amorphous GeSe, reaction Ge-Se + HCl → Ge-Cl + H-Se of one molecule with one Ge-Se bond, at one 2.4 Å bond picked as typical, with the attacked Ge bonded to 4 Se, and the leaving Se to 2 Ge at an angle of 98° to the bond / r2SCAN+rVV10 (remark: a learned potential made the glass; the highest of 2 saddles; rough, as the saddle's unstable mode wasn't resolved; a higher saddle may lie on the way) / ΔE_ZPE at the TS (vs. free gas + empty glass) 0.04 eV
amorphous As2Se3, reaction As-As + HF → As-F + H-As of one molecule with one As-As bond, at one 2.57 Å bond picked for a low product, with the attacked As bonded to 2 Se and 1 As, and the leaving As to 2 Se and 1 As at angles of 97° and 98° to the bond / r2SCAN+rVV10 (remark: a learned potential made the glass; other bonds change too; a higher saddle may lie on the way) / ΔE_ZPE at the TS (vs. free gas + empty glass) -0.06 eV
Ge(111) with a full layer of H, one on each top Ge atom, etch step (*Ge)GeBr3 + Br(g) → *Ge• + GeBr4(g) (Br• breaking the last Ge-Ge back bond; once the site has reacted with 2 HBr), lateral cell area of 1.25 nm² / r2SCAN+rVV10 (remark: its electronic state is in doubt; without the halogen atom's spin-orbit coupling) / ZPVE correction to the saddle-point energy relative to isolated reactants 0.01 eV
hydrogenated amorphous silicon carbonitride (SiCN:H) with 21% H (modelled as Si46N32C26H28), reaction Si-H + H2 → Si-H + H2 of one molecule with one Si-H bond, at one 1.49 Å bond picked as typical, with the attacked Si bonded to 1 H, 2 N and 1 C, and the leaving H to 1 Si / r2SCAN+rVV10 (remark: the glass is a bond-switching model; other bonds change too; this glass's gap and easiest reactions may be those of defects) / ΔE_ZPE at the TS (vs. free gas + empty glass) 0.08 eV
GeSe2 with an amorphous structure, reaction Se-Se + H2S → Se-SH + H-Se of one molecule with one Se-Se bond, at one 2.36 Å bond picked as typical, with the attacked Se bonded to 1 Se and 1 Ge, and the leaving Se to 1 Ge and 1 Se at an angle of 98° to the bond / r2SCAN+rVV10 (remark: a learned potential made the glass; other bonds change too; the highest of 2 saddles) / ΔE_ZPE at the TS (vs. free gas + empty glass) 0.04 eV
amorphous Si2N2O with 1.7 NH2, 3.4 OH and 3.4 NH per nm², etch step (*NH)2(*O)SiF + HCl(g) → (*NH)2SiClF + *OH (HCl breaking the Si-O back bond), at the Si that starts bonded to F at 1.59, O at 1.64, N at 1.69 and N at 1.71 Å, whose 1.64 Å bond breaks, 1.18 nm² cell / r2SCAN+rVV10 (remark: one patch of a glass that a learned potential made; one site of one small amorphous model; the surface is metastable, as it has a lower form) / ΔE_ZPE of the transition state vs. separated reactants 0.12 eV
amorphous SiO2 with 4.1 F/nm², etch step (*O)3SiF + Cl(g) → (*O)2SiClF + *O• (Cl• breaking the Si-O back bond, from the Si side), initial bond lengths at one Si site: Si–F 1.56 Å, Si–O 1.61, 1.62, 1.63 Å, cell area 1.45 nm² / r2SCAN+rVV10 (remark: one patch of a glass that a learned potential made; one site of one small amorphous model; the surface is metastable, as it has a lower form; without the halogen atom's spin-orbit coupling) / ZPVE correction to the saddle-point energy relative to isolated reactants -0.02 eV / zero-point vibrational energy correction to the adsorption energy before reaction 0.01 eV / ZPE(product) − ZPE(separated reactants) -0.02 eV
Y2O3 with an amorphous structure, reaction Y-O + H2 → Y-H + H-O of one molecule with one Y-O bond, single reaction site picked for a low TS: breaking bond 2.29 Å, first shell of attacked Y 6 O, first shell of leaving O 3 Y, angles to the bond at leaving atom 104° and 151° / r2SCAN+rVV10 (remark: a learned potential made the glass; the attacked bond doesn't fully break) / ΔE_ZPE at the TS (vs. free gas + empty glass) 0.13 eV